Computed values

Ti₄Pb₂O₉F₂ (C2/m, No. 12), 300 K by r2SCAN -> lattice thermal conductivity 2.0 W/(m K), isotopically pure lattice thermal conductivity 2.0 W/(m K), lattice thermal conductivity in 100 nm grains 1.9 W/(m K), lattice thermal diffusivity 0.77 mm²/s, isochoric heat capacity 2.64 MJ/(m³ K), heat capacity weighted anharmonic linewidth percent of frequency 5.4